Computed values

crystal  symmetry  system  functional  remark  result
Si-site vacancy close to the SiO2/Si0.5Ge0.5(001) interface with relaxed Si0.5Ge0.5  -  at a depth of 8.9 Å in the Si0.5Ge0.5 from interface 2, with 2 Ge + 2 Si as nearest neighbors  HSE06  one site in one model; not converged with the cell's size; this method missed its lab check  effective correlation energy U for defect charge q = 0 0.31 eV; effective correlation energy U for defect charge q = -1 0.24 eV
w-aluminum nitride  -  hafnium replacing aluminum (Hf_Al), μ_tot(q = 0) = 1 μB, μ_tot(q = -1) = 2 μB  HISS  the spin is unsure; such values missed their lab check  0 K emission peak width (FWHM) for capture of a VBM hole by the -1 charge state 0.52 eV
trimolybdenum silicide (Mo3Si)  Pm-3n  added Re atom, kick-out configuration on an Si site  r²SCAN  -  Re Bader charge -0.86 e; Re magnetic moment 0 μ_B; V_rel 25.3 Å^3; nearest Re–Si separation 2.37 angstrom; nearest Re–Mo separation 2.64 angstrom
HfN  Fm-3m  free-standing 0.61 nm diameter [111] nanowire, 20 atoms per repeat, as Hf10N10  r²SCAN  this method missed its lab check on elements' work functions; partly reconstructed from the ideal cut; magnetic here, unlike the bulk, perhaps spuriously; counted from a Fermi level inside its gap  work function 3.05 eV
initially bare Si(100), with buckled dimers (p(2×2)), then modified (added Cl: 8.5 per nm²)  -  recoil ejection of SiCl2 from the surface, kick along the outward normal to the group SiCl2 as a whole, which has 2 Si-Si bonds to the surface and whose Si lies 3.57 Å below the highest atom, 1.18 nm² cell at 0 K, one trajectory after a recoil of 6.226 eV  r2SCAN molecular dynamics  -  force pulling the SiCl2 fragment back toward the surface at 15.65 fs 2.99 eV/Å; force pulling the SiCl2 fragment back toward the surface at 32.38 fs 3.58 eV/Å; force pulling the SiCl2 fragment back toward the surface at 56.02 fs 3.48 eV/Å; force pulling the SiCl2 fragment back toward the surface at 91.79 fs 2.85 eV/Å; force pulling the SiCl2 fragment back toward the surface at 203.08 fs -0.04 eV/Å; force pulling the SiCl2 fragment back toward the surface at 310.4 fs -0.16 eV/Å
amorphous oxide with a metal composition of In:Ga:Zn = 1:4:1  -  H atom (neighbours Ga at 1.55 Å (which has 3 O); nearest O at 2.46 and 2.50 Å) at an O vacancy with one H 2.5 Å away (charge +1; as H on metal; the missing O was bonded to 3 Ga; the metals nearest to the vacant site are Ga at 1.8 Å, Ga at 2.2 Å, Ga at 2.3 Å, Zn at 2.8 Å and Ga at 3.1 Å)  r²SCAN  such values missed their lab check, which had only other elements; a learned potential made the glass  ²H quadrupole coupling C_Q (eQV_zz/h) 0.084 MHz; quadrupolar asymmetry 0.07
bare β-Si3N4(0001)  -  O atom (in C5MoO5; bonded to C, and to Si of the surface; O-C 1.27 Å, O-surface Si 1.84 Å) of reacted Mo(CO)6 (split into C5MoO5 (on N and Si) and CO (on N and Si)), coverage 0.67 per nm²  PBEsol ΔSCF on r2SCAN+rVV10 geometries  not checked against measurements; the surface is metastable, as it has a lower form; other products may be lower  shift in O 1s binding energy from O bonded to C in gaseous hexacarbonylmolybdenum -1.41 eV
Si–O bond-breaking reaction of SiF3-OSn(OH)3 (a molecular model of tin silicate) with HF and H3O⁺ acting together in water  -  3 additional explicit water molecules, 1 M preassociated etchant, associative pathway  LC-ωPBE-D3(BJ)/SMD//B3LYP-D4  this method missed its lab check; includes the metal's uptake of water; the metal may hold too few waters; forms with a further bridge, which can be much lower, were left out  Gibbs free energy of association of the separated reactants into the reactant complex at 25 °C -58.9 kJ mol⁻¹; G_rel of the Si–F bond-forming, H-transfer transition state TS1 (25 °C, zero at separated reactants) -35.6 kJ mol⁻¹; G(first intermediate, adduct) − G(separated reactants) at 25 °C -60.2 kJ mol⁻¹; G_rel of the 2nd TS (H transfer, 25 °C, reference: reactants at infinite separation) -37.6 kJ mol⁻¹; Gibbs energy ΔG of the 2nd intermediate (addition complex) relative to the infinitely separated reactants at 25 °C -49.7 kJ mol⁻¹; Gibbs free energy of TS3 (Si-O bond formation) relative to the separated reactants at 25 °C -38.2 kJ mol⁻¹
cubic diamond (carbon)  -  aluminum-boron pair (Al_C–B_C), charge 0, atom: Al with 3 C at 1.78 Å and 1 B at 1.93 Å, part of the defect  PBEsol ΔSCF on r2SCAN geometries  such values missed their lab check, which had only other elements; one k-point can split like atoms by about 0.3 eV  ΔE_B(Al 2p) relative to Al_C (q = -1) 2.28 eV
V_O defect in the interface region of Al2O3 on Al0.25Ga0.75N(0001)  -  0.8 Å into amorphous Al2O3 from interface 1, Ga face (0001) of Al0.25Ga0.75N against Al2O3, site bonded to 2 Al + 1 Ga  HSE06  one site in one model; a metastable level; this method missed its lab check; includes rebonding  defect transition level above the valence band of Al0.25Ga0.75N for charge +1 → 0, without lattice relaxation after the transition 3.52 eV; reorganization energy in the final charge state, q = +1 → 0 1.48 eV; defect transition level above the valence band of Al0.25Ga0.75N for charge 0 → +1, without lattice relaxation after the transition 0.41 eV; reorganization energy in the final charge state, q = 0 → +1 1.63 eV; total mass-weighted displacement, +1/0 5.9 amu^½ Å
interstitial H near the interface of amorphous SiO2 on β-Ga2O3(010)  -  1.6 Å into the amorphous SiO2 from interface 2, bonded to 1 O at charge +1, bonded to 1 Ga at charge -1  TASK  one site in one model; includes a wider rearrangement of the stack; the H stays a proton, with its electrons on the stack's own atoms; its depth differs with its charge; the same calculation in HSE06 missed its lab check  effective correlation energy U for defect charge q = 0 -1.82 eV
theta-Al2O3  C2/m  vacancy of O next to a vacancy of O, charge -1, spin 1/2, on the O site with 3 Al at a mean 1.83 Å and the O site with 3 Al at a mean 1.79 Å, about C1 symmetry, nucleus: Al with 6 O at 1.84 to 2.04 Å, 5.28 Å from the atom with the most spin  HSE06  the isotropic part lacks core polarization  aluminum-27 A-tensor principal value closest to zero 42.4 MHz; principal ²⁷Al hyperfine coupling of second-largest magnitude 43.1 MHz; largest-magnitude principal value of the ²⁷Al hyperfine tensor 44.4 MHz